DFT results

reaction Ta(Cp)* → Ta* + (Cp)* on Si-terminated TaSi2(10-12) precovered with 15.7 Si per nm², periodic surface cell of 1.53 square nanometres by harmonic transition-state theory on rev-vdW-DF2 (remark: this method missed its lab check on clean surfaces' barriers; the surface itself rearranges; the layer rearranges into a lower form than its reference; an adsorbed state may be short-lived; the layer has a lower arrangement that the search missed; the layer is metastable; DFT didn't follow the whole path) => log10 k$_b$ (s⁻¹ per site, unit coverages) at 300 °C -5.3
La_Al defect near the interface between amorphous Al$_2$O$_3$ and the amorphous InGa$_3$Zn$_2$O$_8$ beneath it, site in the amorphous InGa$_3$Zn$_2$O$_8$ film, 0.4 Å off interface 1, CN = 5 (O) by hybrid DFT (HSE06) (remark: one site in one model; a metastable level; the glass itself may hold the carrier; not converged with the cell's size; includes rebonding) => ε$_{vert}$(+1→0) − E$_{VBM}$(a-InGa$_3$Zn$_2$O$_8$) 2.92 eV, energy gained by relaxing the defect in charge state 0 from the geometry of charge state +1 2.11 eV, mass-weighted displacement ΔQ between charge states +1 and 0 7.7 amu^½ Å
amorphous Ga-Zn-O with Ga:Zn = 5:1, O atom (bonded to 3 Ga; 3.15 Å from the defect) at an O vacancy (charge +2; the missing O was bonded to 3 Ga; nearest metals Ga at 2.1 Å, Ga at 2.6 Å, Ga at 2.7 Å, Ga at 2.9 Å and Ga at 3.8 Å) by LAK on r²SCAN geometries (remark: such values missed their lab check; a learned potential made the glass; includes a lasting rearrangement of the glass) => ¹⁷O quadrupole coupling constant (C_Q) 3.91 MHz
tetragonal moly disilicide (space group I4/mmm), cleavage through a sheet of O on Si sites in the (001) plane, C11b structure, 2.44 O per nm² or 1 per 4 primitive cells of the plane, charge-neutral cell, cleaved between atomic planes 1.33 Å apart, Si-terminated on both sides by RPBE on rescaled r²SCAN geometries (remark: not checked against measurements) => change in the work of rigid separation from the pure host value, per oxygen atom -2.09 eV, peak cohesive stress in unrelaxed cleavage, approximated by the stress at r2SCAN's peak-stress opening 27.1 GPa, relative change in peak traction compared with the pure crystal, estimated at the r2SCAN peak opening -16.0 %
hafnon (hafnium(IV) silicate), point defect Ge$_{\mathrm{Hf}}$, charge +1, spin 1/2, about C1 symmetry, nucleus: Hf with 8 O at 2.06 to 2.37 Å, 2.16 Å from the atom with the most spin by hybrid DFT (HSE06) (remark: the isotropic part lacks core polarization) => isotropic component of the ¹⁷⁷Hf hyperfine tensor -16.5 MHz, ¹⁷⁷Hf dipolar HFC A$_{dip}$ (A∥ = A$_{iso}$ + 2A_dip) 0.51 MHz
amorphous In-Zn-O with In:Zn = 1:2, O atom (bonded to 2 In and 2 Zn; 3.30 Å from the defect) at an O vacancy (charge +2; the missing O was bonded to 1 In and 3 Zn; nearest metals Zn at 2.0 Å, Zn at 2.1 Å, Zn at 2.5 Å, In at 2.8 Å and In at 2.9 Å) by DFT (r2SCAN) (remark: not checked against measurements; a learned potential made the glass; includes a lasting rearrangement of the glass; without the cell's charged background, about 0.2 eV higher per unit of positive charge; with the core hole its sign may differ) => initial-state ΔBE(O 1s) vs. the O mean in the defect-free film -0.21 eV, initial-state chemical shift of the O 1s XPS binding energy from the same atom's defect-free value -0.15 eV
h-boron nitride, (O$_{\mathrm{N}}$ + H$_{\mathrm{i}}$) complex, lattice parameters fixed at measured values, defect charge +1, total spin 1/2, approximate point group Cs by hybrid DFT (HSE06) => N↑ − N↓ summed over all B atoms 0.10 electrons, N↑ − N↓ summed over all H atoms 0.34 electrons, N↑ − N↓ summed over all N atoms 0.51 electrons, N↑ − N↓ summed over all O atoms 0.04 electrons
zinc-blende indium monophosphide, (N$_{\mathrm{P}}$ + V$_{\mathrm{P}}$) complex, defect charge of -1 by DFT (r2SCAN) (remark: such values missed their lab check, which had only other elements; one k-point can split like atoms by about 0.3 eV) => P 2p initial-state CLS (binding-energy scale, perfect-crystal reference) of one atom at a distance of 5.2 Å from the defect centre -0.14 eV, P 2p initial-state CLS (binding-energy scale, perfect-crystal reference) of one atom at a distance of 5.3 Å from the defect centre -0.11 eV, P 2p initial-state CLS (binding-energy scale, perfect-crystal reference) of one atom at a distance of 5.4 Å from the defect centre -0.17 eV, initial-state P 2p BE shift vs. the perfect crystal (avg. of 2 atoms, 5.6 Å from defect center) -0.33 eV, P 2p initial-state CLS (binding-energy scale, perfect-crystal reference) of one atom at a distance of 6.2 Å from the defect centre -0.19 eV, In 3d initial-state CLS (binding-energy scale, perfect-crystal reference) of one atom at a distance of 6.2 Å from the defect centre -0.32 eV